Within DFT (PBEsol), the (0 1 0) surface plane of NbTaSnO6 (space group Cm) (3.8 Å thick layer) is found to have a γ_surf of 0.5 J m-2.

Within r2SCAN meta-GGA, the (101) surface of CrSi (space group P4/nmm) (10.3 Å film) is found to have a γ_surf of 2.8 J m-2.

The (11-20) surface plane of MoW3Ta3 (space group R3m) (4.5 Å thick layer) was studied in EAM (force field), where its γ_surf equals 2.3 J m-2.

Within SevenNet-l3i5 (machine-learned potential), the (11-20) surface plane of AlMoN2 (space group P3m1) (9.0 Å thick layer) is found to have a γ_surf of 1.2 J m-2.

A (0001) slab of MnCr2 (parent-cubic {111} orientation, thickness of about 12 Å, with replacement of the outermost chromium by molybdenum) was studied in DFT (PBEsol), where its net spin moment equals 0.2 μB per atom.

Within rVV10, PoHgSe2 (space group C2/m) (remark: without LO-TO splitting) is found to have a top zone-centre optical mode of 193 cm⁻¹.

Within optB88-vdW, ordered MoAs0.5P0.5 (space group Pmc2_1) is found to have an electronic density of states near the Fermi level (within about 0.4 eV) of 0.670 states/eV per atom and a MoAs–MoP mixing energy (Pnma endmembers as reference) of 23.91 meV per atom.

Within r2SCAN+D3(BJ), the (010) surface of RbO2 (space group C2/c) (4.5 Å film) is found to have an electronic density of states near the Fermi level (within about 0.2 eV) of 1.581 states/eV per atom.

Within HSE06 hybrid DFT, a neutral Mo vacancy (site 3 of 3) in V3Mo5N8 (space group P-3m1) (32-atom cell, from the pure elements) (remark: doubtful: it includes the strain energy of another functional's geometry) is found to have a formation energy of 1.9 eV.

Within r2SCAN meta-GGA, MnTiBa2Se6 (space group P-3m1) (remark: not the ground state) is found to have an electronic density of states near the Fermi level (within about 0.2 eV) of 0.273 states/eV per atom, a spin polarization near E_F of 3.27 % and a largest single-site spin moment (m_max) of 3.082 μB.

A S(In)⁰ center (site 2 of 2) in ordered In0.5Ga0.5S0.75Se0.25 (space group R3m) (32-atom supercell, referenced to the pure elements) was studied in r2SCAN+D3(BJ), where its formation energy equals 2.7 eV.

Within r2SCAN+SOC, the (0 1 0) surface plane of Ir2Si (space group Pnma) (4.0 Å thick layer) is found to have a work function φ of 5.2 eV.

SnZr2HfO8 (space group P-42m) was studied in TM, where its Zr3SnO8–Hf3SnO8 mixing energy (P-43m endmembers as reference) equals 0.611 meV per atom.

Within HSE06 hybrid DFT, Hf3S (space group I-4) is found to have a calculated energy gap of 0.0 eV.

A V(N)⁰ center in Zr4Mg2CN (space group P-3m1) (32-atom supercell, referenced to the pure elements) was studied in TM (remark: doubtful: it includes the strain energy of another functional's geometry), where its formation energy equals 4.1 eV.

Pt substituting for Cu in AgCu2Ga2 (space group P4/mbm) (1 in 12) was studied in DFT (PBEsol), where its ΔE_sub equals -1.2 eV.